First-principles data

Compound & Symmetry & Theory & Result \\
\hline
Ru$_2$O$_2$F$_3$ & C2/c, #15 & r2SCAN & shear elastic modulus 66.0 GPa; Young's modulus of elasticity 168 GPa; lateral contraction ratio ν 0.27; calculated density 6.22 g/cm^3; B 119 GPa; A$_U$ 2.1 \\
Rb$_2$Te$_2$O$_7$ & Pbam, #55 & r2SCAN & energy offset between the first and second valence bands 0.00 eV \\
Rb$_4$NiSbCl$_{12}$ & Cmmm, #65 & r2SCAN+U+rVV10 & E$_{form}$ -1.50 eV/atom \\
Na$_2$Mg(H$_2$P$_2$O$_7$)$_2$·4H$_2$O & P2$_1$/m, #11 & r2SCAN+rVV10 & electron m* at 10° relative to the c axis 0.52 m_0; effective mass of conduction electrons along a direction inclined 10° to the reciprocal lattice vector a* 0.53 m_0; electron effective mass along b 0.55 m_0 \\
Fe$_2$Pd(P$_2$O$_7$)$_2$ & P2$_1$/c, #14 & r2SCAN+U & E$_{form}$ -2.13 eV/atom \\
La$_2$MgAg$_3$ & P-3m1, #164 & r2SCAN & V/N 25.1 Å3/atom \\
VMnRuIr & F-43m, #216 & r2SCAN & total magnetic moment per atom 0.00 Bohr magnetons per atom \\
Ni$_3$RhB$_2$ & C2/m, #12 & r2SCAN & Bader partial charge averaged over Ni sites 0.12 e; Bader partial charge averaged over Rh sites -0.20 e; Bader partial charge averaged over B sites -0.07 e \\
alpha-N & Pa-3, #205 & r2SCAN+rVV10 & electron effective mass m* 1.90 m_0 \\
Ca$_4$RhCu & C2/c, #15 & r2SCAN & E$_{form}$ -0.21 eV/atom \\
SrAg$_2$VS$_4$ & I222, #23 & r2SCAN & Ag 4d projected DOS at the Fermi level (states/eV per Ag atom) 0.068; Sr 4d projected DOS at the Fermi level (states/eV per Sr atom) 0.061; V 3d projected DOS at the Fermi level (states/eV per V atom) 1.39; S 3p projected DOS at the Fermi level (states/eV per S atom) 0.20 \\
LaCuO3 & Pbcm & r2SCAN & La 5d electron count per atom (filled states) 1.1; occupied La 5d band centre relative to the VBM -2.48 eV; La 4f electron count per atom (filled states) 0.2; occupied La 4f band centre relative to the VBM -1.32 eV; Cu 3d electron count per atom (filled states) 9.0; occupied Cu 3d band centre relative to the VBM -3.03 eV \\
Zn$_9$GaAl$_2$ & P4/mmm, #123 & r2SCAN & plasma energy 10.67 eV; RMS Fermi velocity 15.2 ×10⁵ m/s; ρλ 6.77 ×10⁻¹⁶ Ω m²; minimum plasma energy ħω_p 10.14 eV; maximum plasma frequency 10.93 eV; ρ × λ (best axis) 6.48 ×10⁻¹⁶ Ω m² \\
KAg2ScCl6 & R3 & r2SCAN + SOC & spin splitting ΔE$_{VB}$ 5 meV; spin-splitting parameter α of the valence band 0.11 eV Å; conduction-band spin splitting 0.00 meV \\
AcBiSnO$_6$ & P-31c, #163 & r2SCAN shifted to the HSE06 gap & photon energy hν at the 1 per micron onset of direct absorption 3.91 eV; calculated blueshift of the absorption onset from the bandgap 0.51 eV; photon energy hν at the 10 per micron onset of direct absorption 4.22 eV; direct optical absorption coefficient α at λ = 589 nm 0.00 per μm; theoretical maximum power conversion efficiency of a 0.5 μm thick solar cell from direct absorption 0.3 % \\
SrIn$_6$Sn$_4$ & P-6m2, #187 & r2SCAN & lightness (L*) 89; a* (CIELAB colour) 0.00; b* value -2; CIE 1976 a,b chroma 2 \\
Sc2PtSi2 & C2/m & r2SCAN & magnetic Curie temperature 116 K; magnetic transition temperature (MFA) 168 K; θ$_{CW}$ 168 K; magnon bandwidth W 246 meV \\
In$_3$O$_3$N & Ima2, #46 & r2SCAN & In–N nearest-neighbor distance 2.08 Å; In–O nearest-neighbor distance 2.12 Å \\
Pd$_5$Zn$_2$ & C2/c, #15 & r2SCAN & Pd 4d electron count per atom (filled states) 9.5; normalized first moment of the occupied Pd 4d projected density of states about E$_F$ -2.54 eV; Zn 3d electron count per atom (filled states) 10; normalized first moment of the occupied Zn 3d projected density of states about E$_F$ -7.01 eV \\
Cs$_3$Bi$_2$F$_9$ & P321, #150 & r2SCAN & Bi–F nearest-neighbor distance 2.13 Å; Cs–F nearest-neighbor distance 2.91 Å \\
Zr2AlGe & P21/m & r2SCAN & Bader partial charge averaged over Zr sites 1.23 e; Bader partial charge averaged over Al sites -0.30 e; Bader partial charge averaged over Ge sites -2.16 e \\
KFeCr$_2$O$_8$ & C2/m, #12 & r2SCAN+U & electron effective mass m* 3.20 m_0 \\
Ba2Y3Si2O8F5 & Pba2 & r2SCAN & density of states effective mass for electrons 0.58 m_0; effective DOS N$_c$ (T = 300 K) 1.1e+19 cm^-3; energy separation to the next conduction band 0.47 eV; hole mass 7.5 m_0; m$_{dh}$* 11 m_0; hole effective density of states (Nv) at 300 K 9.3e+20 cm^-3 \\
blödite-type Na$_2$Fe(SO$_4$)$_2$·4H$_2$O & - & r2SCAN+U & site-resolved magnetic moment (Fe) 3.50 μB \\